Simulation summary

HfO2 in the polar orthorhombic Pca2_1 structure with Al replacing 6.25% and Sc replacing 6.25% of the cations, charge-balanced by vacancies on 3.12% of the O sites, fully relaxed (zero stress), one Hf28Al2Sc2O62 SQS realization, single ferroelectric domain, Voigt axes 1 ∥ long lattice vector and 3 ∥ P counted from fluorite; DFT (LDA) (remark: not checked against measurements; the polar phase is strongly distorted); elastic stiffness constant C44: 61 GPa; elastic stiffness constant C55: 63 GPa; elastic stiffness constant C66: 75 GPa
reaction TaO2Br(g) + e⁻ → TaO2⁺(g) + Br⁻(g) + e⁻; B2GP-PLYP-D3(BJ)//ωB97X-D3(BJ) (remark: not checked against measurements); thermochemical reaction threshold ΔE(0 K): 9.30 eV
coincidence interface of Cu(111) with Al-terminated α-Al2O3(0001), 13:4 heterointerface supercell, azimuthal angle 13.9°, misfit strain of -4.2% and -4.2% accommodated in Al2O3; r2SCAN+rVV10 (remark: not checked against measurements; an idealized interface; the partner is strained, as a thick film wouldn't be); work of separation between the interfacial Cu layer and the rest of the Cu: 3.38 J m⁻²
NH2/NH-terminated amorphous Si3N4 (4.3 NH2/nm², 4.3 NH/nm²), reaction N-H* + MoO2Cl2 → N-MoO2Cl* + HCl at a full inhibitor layer of benzoic acid (bound by PhCOOH + NH2* → C7H5O2* + NH3; 4.3 per nm²), A = 1.16 nm² per cell; optB88-vdW//r2SCAN+rVV10 (remark: not checked against measurements; an unconfirmed saddle; its edge-sharing tetrahedra may be unusually reactive; one patch of a glass that a learned potential made; the slab has a lower form); transition-state energy relative to the separated reactants: 1.96 eV; activation energy from the adsorbed state: 2.46 eV
reaction HC3N(g) + e⁻ → N⁺(g) + CHCC⁻(g) + e⁻, parent molecule: cyanoacetylene; CCSD(T)//ωB97X-D3(BJ) (remark: not checked against measurements; a ground state's spin is unsure); thermochemical reaction threshold ΔE(0 K): 20.98 eV
baddeleyite-type HfO2, Mg at the Hf position, net charge 0 e; DFT-r2SCAN; atoms-in-molecules (AIM) charge of one hafnium atom 3.2 Å from the defect's center: 2.65 e; mean QTAIM charge q(Hf) of 2 atoms 3.4 Å from the centre of the defect: 2.64 e; mean QTAIM charge q(Hf) of 2 atoms 3.5 Å from the centre of the defect: 2.66 e; atoms-in-molecules (AIM) charge of one oxygen atom 3.5 Å from the defect's center: -1.29 e; atoms-in-molecules (AIM) charge of one hafnium atom 3.6 Å from the defect's center: 2.65 e; atoms-in-molecules (AIM) charge of one oxygen atom 3.6 Å from the defect's center: -1.30 e
the Σ5 (430)/(100)[001] asymmetric tilt grain boundary in fluorite NiSi2; PBEsol + Landauer transport (remark: the same calculation in r2SCAN missed its lab check on pure metals' clean boundaries); RA product: 2.70 fΩ m²; average probability that an electron coming from the (430) grain is reflected: 61.3 %; average probability that an electron coming from the (100) grain is reflected: 59.0 %; G/A (Landauer): 0.2227 ×10¹⁵ S/m²
fluorinated β-Ga2O3(010) with 11.6 F/nm², reaction Ga* + 3 F* + CH4(g) → Ga vacancy + GaF2(CH3)(g) + HF(g) at a top Ga atom (originally bonded to 3 F and 2 O), surface area of 1.37 nm² per cell; rev-vdW-DF2//r2SCAN+rVV10 (remark: r2SCAN+rVV10 missed its lab check on which materials etch; the surface is metastable, as it has a lower form); net reaction energy per atom removed: 4.45 eV
electron-attachment-induced fragmentation of vapor-phase C2H into CH⁻ and neutral C, parent molecule: ethynyl radical; B2GP-PLYP-D3(BJ)//ωB97X-D3(BJ) (remark: not checked against measurements); thermochemical reaction threshold ΔE(0 K): 6.30 eV
the gas-phase ion-pair formation e⁻ + SiH2(nBu) → SiH2⁻ + nBu⁺ (rearranged) + e⁻; ωB97M-V//ωB97X-D3(BJ) (remark: not checked against measurements); thermochemical reaction threshold ΔE(0 K): 8.47 eV
the reaction 3 RhF6(g) + 17/4 Si2H6(g) → Rh3Si4(s) + 9/2 SiF4(g) + 51/4 H2(g); optB88-vdW//rev-vdW-DF2 (remark: this method missed its lab check, putting depositions too far uphill); ΔE_el for the reaction: -50.51 eV; reaction free energy ΔG(T = 200 °C, p_i = 1 bar for each gas): -55.57 eV; reaction free energy ΔG(T = 300 °C, p_i = 1 bar for each gas): -56.53 eV; reaction free energy ΔG(T = 400 °C, p_i = 1 bar for each gas): -57.51 eV
Si–O bond cleavage in Si(OH)F2-OH via acid hydrolysis with H3O⁺ in water, extra explicit waters: 3, etchant: 1 M, mechanism: associative; ωB97M-V/C-PCM//B3LYP-D4 (remark: this method missed its lab check; in ωB97M-V/SMD it lies below a neighboring minimum, so is no barrier from that side; probably too high, as the hydronium must stay beside the bond); G(TS2) − G(separated reactants) for H transfer at 25 °C: 61.7 kJ/mol; G_rel of the 3rd TS (H transfer, T = 25 °C, zero at separated reactants): 61.3 kJ/mol
the reaction CH2C* → CHC* + H* on Ir(111); r2SCAN+rVV10//rev-vdW-DF2 (remark: not checked against measurements); ΔE_rxn (species adsorbed separately): 0.58 eV
neutral aqueous hydrolysis of Ge(SiH3)3–SiH3 (a cluster mimicking SiGe) at the Ge–Si bond, model with 3 extra explicit waters, reacting directly in pure water without forming an adduct; LC-ωPBE-D3(BJ)/SMD//B3LYP-D4 (remark: this method missed its lab check; the change with temperature is unreliable; ωB97M-V's barriers for Ge and SiGe are far above those from measured etch rates); decadic logarithm of the Eyring–Polanyi rate per bond in s⁻¹ at 80 °C in neat water: -21.4; decadic logarithm of the Eyring–Polanyi rate per bond in s⁻¹ at 160 °C in neat water: -16.3
amorphous oxide with a metal composition of In:Ga:Zn = 1:3:2, Ga atom (bonded to 4 O; 3.38 Å from the defect) at interstitial H (charge -1; as a hydroxyl; nearest metals Ga at 2.3 Å, Zn at 2.5 Å, Ga at 2.8 Å, Zn at 2.8 Å and Ga at 2.9 Å); HSE06 on r2SCAN geometries (remark: such values missed their lab check; a learned potential made the glass; metals trap two of the electrons, and in HSE06 such forms are almost never as stable as charge +1); ⁷¹Ga quadrupole coupling constant (C_Q): 25.6 MHz
CaF2 (Fm-3m), H interstitial, global-minimum configuration found for each charge state; DFT-r2SCAN (remark: not checked against measurements); relaxation volume for q = -1, E_F at the VBM: 7.9 Å^3; relaxation volume (charge state -1, electron reservoir at the CBM): -2.9 Å^3; slope of defect formation energy vs. (001) biaxial tensile strain, charge state -1, Fermi level at VBM: -63 meV/%; formation energy change per unit tensile strain under [110] uniaxial stress, q = -1, E_F at the valence band maximum: -17 meV/%